rhombohedral Ca2ScIO6 in R3, rhombohedral / DFT-PBEsol / volume: 13 Å³ per atom